Computed values

hafnon (hafnium silicate), N substituting for O next to N substituting for O, charge +1, spin 1/2, about C1 symmetry, nucleus: Hf with 6 O at 2.04 to 2.40 Å and 2 N at 2.14 to 2.25 Å, 2.14 Å from the atom with the most spin; r²SCAN on HSE06 geometries (remark: a lower, rearranged state exists; the isotropic part lacks core polarization); isotropic hyperfine coupling constant of ¹⁷⁷Hf: -13.4 MHz; ¹⁷⁷Hf anisotropic hyperfine parameter b (A∥ = a + 2b): 2.29 MHz
ordered Hf0.5Zr0.5O2 (Pc), Sc substituting for Hf, polar orthorhombic phase, Hf and Zr in alternate (001) planes, charge 0, spin 1/2, about C1 symmetry, nucleus: Hf with 7 O at 2.03 to 2.25 Å, 2.25 Å from the atom with the most spin; r²SCAN on HSE06 geometries (remark: a lower, rearranged state exists; the isotropic part lacks core polarization); isotropic hyperfine coupling constant of ¹⁷⁷Hf: -14.9 MHz; ¹⁷⁷Hf anisotropic hyperfine parameter b (A∥ = a + 2b): -0.60 MHz
polar orthorhombic hafnium oxide (Pca2_1), W substituting for Hf, charge +1, spin 1/2, about C1 symmetry, nucleus: Hf with 7 O at 2.03 to 2.26 Å, 3.48 Å from the atom with the most spin; DFT-HSE06 (remark: hardly checked against measurements for such a metal; the electron may be partly the host's own; the isotropic part lacks core polarization); isotropic hyperfine coupling constant of ¹⁷⁷Hf: 8.80 MHz; ¹⁷⁷Hf anisotropic hyperfine parameter b (A∥ = a + 2b): 0.40 MHz
alpha-alumina (R-3c), Si substituting for Al next to Hf substituting for Al, charge +1, spin 1/2, about C3 symmetry, nucleus: Hf with 6 O at 2.04 to 2.07 Å, part of the defect, 2.7 Å from the atom with the most spin; DFT-HSE06 (remark: this charge is never the stable one; the isotropic part lacks core polarization); isotropic hyperfine coupling constant of ¹⁷⁷Hf: 0.30 MHz; ¹⁷⁷Hf anisotropic hyperfine parameter b (A∥ = a + 2b): 4.17 MHz